Simulation summary

Crystal & Space group & Case & observed & Method & Remark & Result \\
\hline
orthorhombic CeGa$_6$Ir$_2$La & Amm2 & biaxial ε$_∥$ = +2%, (001) plane & - & SOGGA & - & density of states within about 0.2 eV of the Fermi level 0.982 states/eV per atom; energy relative to the unstrained cell 4.350 meV/atom; mean in-plane stress, positive in tension 1.683 GPa \\
monoclinic ClLaO$_3$S & P2$_1$/m & - & - & PBEsol & - & mean electronic relative permittivity 2.981; long-wavelength refractive index (mean over directions) 1.727 \\
orthorhombic TiZn$_4$Zr & Pmmm & - & - & PBEsol & - & formation energy -0.24 eV/atom \\
ZnGa2ZrN4 & I-4 & - & - & PBEsol0 & - & calculated smallest direct gap 4.843 eV; shear modulus (Hill average) 70.08 GPa; Young's modulus (Hill average) 186.6 GPa; elastic constant C11 251.9 GPa; elastic constant C12 156.5 GPa; elastic constant C13 156.9 GPa \\
weberite-type La$_3$O$_7$Ta & Cmcm & +1% [100] uniaxial strain & - & PBEsol & - & volume 14.7 Å³/atom \\
trigonal Ga$_2$Ge$_2$Y & P-3m1 & at the lattice parameters of YAl$_2$Ge$_2$ & - & r2SCAN & - & resistivity from phonons at 300 K (in the basal plane) 31.31 μΩ cm; resistivity from phonons at 300 K (along c) 73.60 μΩ cm; electron-phonon coupling constant λ 0.679; electrons' mean free path at 300 K 5.082 nm \\
monoclinic AsAu$_2$O$_8$P & C2 & +1.2% [010] uniaxial strain & - & r2SCAN & - & lowest optical phonon at the zone centre (negative if imaginary) 90.66 cm⁻¹; mean electronic relative permittivity 3.921; long-wavelength refractive index (mean over directions) 1.980 \\
monoclinic F$_8$MgNbO$_2$V & Cm & +3.6% [100] uniaxial strain & - & r2SCAN+D3(BJ) & - & lattice constant a 9.026 Å; lattice constant b 6.531 Å; density 3.007 g/cm³; mean distance to the nearest neighbour 1.817 Å; shortest distance from F to its first shell of neighbours 1.824 Å; longest distance from F to its first shell of neighbours 2.022 Å \\
orthorhombic AlGa$_3$N$_6$Sc$_2$ & Cmmm & - & - & EV93 & doubtful & mean electronic relative permittivity 8.432; long-wavelength refractive index (mean over directions) 2.904 \\
monoclinic C$_2$NbTi$_3$ & Pm & - & - & PBEsol & - & formation energy -0.66 eV/atom \\
rhombohedral AcH$_6$Rh & R-3m & biaxial ε$_∥$ = -3%, (0001) plane & - & sX-LDA & - & volume 9.2 Å³/atom \\
trigonal Hf$_2$SSe$_5$Sn & P3m1 & +0.8% [11-20] uniaxial strain & - & r2SCAN+D3(BJ) & - & lowest optical phonon at the zone centre (negative if imaginary) 17.30 cm⁻¹ \\
orthorhombic SiTe$_2$ & Ibam & - & SiTe2 (CdI2 type, P-3m1): density = 4.39 g/cm³ (pycnometry) & r2SCAN+D3(BJ) & - & lattice constant a 6.772 Å; lattice constant b 9.558 Å; lattice constant c 6.435 Å; density 4.518 g/cm³; mean distance to the nearest neighbour 2.522 Å; shortest distance from Si to its first shell of neighbours 2.522 Å \\
triclinic Cr$_2$MnSe$_4$ & P-1 & biaxial ε$_∥$ = -1%, (001) plane & - & PBEsol+DMFT & - & largest lasting moment of a d shell in the paramagnet 4.543 μB; largest instantaneous moment of a d shell 4.598 μB \\
AgInSnTe4 & I-4 & - & - & HSE06 & - & lattice constant a 6.325 Å; lattice constant c 12.33 Å; density 5.735 g/cm³; mean distance to the nearest neighbour 2.786 Å; mean distance from Te to its 3 nearest neighbours 2.805 Å \\
tetragonal Ca$_2$LiNS & P4/mmm & - & - & CAM-B3LYP & - & onset of strong absorption (10 per μm) 6.360 eV; reflectance at 589 nm 10.73 %; refractive index at 589 nm 1.974; extinction coefficient at 589 nm 0.000; refractive index at 193 nm 2.654; extinction coefficient at 193 nm 0.185 \\
fluorite-type PtSn2 & Fm-3m & +1.2% biaxial strain in the (110) plane & - & r2SCAN & - & lowest optical phonon at the zone centre (negative if imaginary) 118.0 cm⁻¹ \\
TaSiP & P4/nmm & on the lattice of TaSiAs & - & r2SCAN & - & resistivity from phonons at 300 K (in the basal plane) 50.42 μΩ cm; resistivity from phonons at 300 K (along c) 75.88 μΩ cm; electron-phonon coupling constant λ 0.349; electrons' mean free path at 300 K 6.406 nm \\
tetragonal SSeSr$_2$ & P4/mmm & - & - & r2SCAN & - & lattice constant a 4.360 Å; lattice constant c 6.166 Å; density 4.055 g/cm³; mean distance to the nearest neighbour 3.083 Å; shortest distance from S to its first shell of neighbours 3.083 Å; longest distance from S to its first shell of neighbours 3.083 Å \\
monoclinic Br$_2$Cl$_2$CsInRb$_2$ & P2/m & - & - & HSE06 & - & volume 40.7 Å³/atom \\
Sn3Ge2C & I-4m2 & -1% uniaxial strain along [001] & - & HSE12s & - & calculated band gap 0.00 eV \\
beta-AuTi$_3$ & Pm-3n & - & band gap = 0 eV (A15, a metal, no gap) & HISS & - & calculated band gap 0.00 eV \\
ScNbO4 & C2/c & - & - & HSE06 & - & mean electron effective mass 1.51 m_e \\
PbSnZn2Te4 & C2/m & - & - & HSE06 & - & shear modulus (Hill average) 16.77 GPa; Young's modulus (Hill average) 45.17 GPa; Poisson's ratio (Hill average) 0.346; longitudinal speed of sound in a polycrystal 3.166 km/s; transverse speed of sound in a polycrystal 1.535 km/s; elastic Debye temperature 168.7 K \\
tetragonal Ba$_3$Fe$_2$S$_6$ & I4/mmm & - & - & r2SCAN & not the ground state & volume 25.5 Å³/atom \\
tetragonal HKRb$_2$Te & P4/mmm & - & - & HSE06 & - & calculated band gap 3.23 eV \\
tetragonal AuLaSnZn$_2$ & I4mm & at the lattice parameters of SrAuZn$_2$Sn & - & PBEsol & - & resistivity times mean free path, ρλ (along c) 15.98 10⁻¹⁶ Ω m² \\
tetragonal Al$_2$Fe$_3$Si & P4/mmm & - & - & HSE12 & doubtful & volume 11.6 Å³/atom \\
Zr2RhGe & P21/m & - & - & r2SCAN & - & formation energy -0.86 eV/atom \\
hexagonal AlMnNb & P6$_3$/mmc & - & - & LDA & - & calculated band gap 0.00 eV \\
tetragonal CuLiSc$_2$Te$_4$ & I-42m & - & - & PBEsol & - & calculated band gap 1.29 eV \\
rhombohedral STi$_3$ & R-3c & - & - & LDA & doubtful: it includes the strain energy of another functional's geometry & formation energy -0.71 eV/atom \\